Si(110) with H termination away from the reaction site, reaction SiH2Cl* → SiH* + HCl(g) (elimination from an adsorbed fragment; the group's Cl leaves with one of its own H atoms) at two bonded surface atoms (Si-SiH2Cl and Si-H), surface cell area 1.25 nm² by transition-state theory on rev-vdW-DF2//r2SCAN+rVV10 (remark: not checked against measurements; the products lie above the transition state) => log10 of the rate constant of crossing the barrier in s⁻¹ (400 °C) -4.6, log10 of the rate constant of crossing the barrier in s⁻¹ (600 °C) -0.4, log10 of the rate constant of crossing the barrier in s⁻¹ (800 °C) 2.2, log10 of the rate constant of crossing the barrier in s⁻¹ (1000 °C) 4.0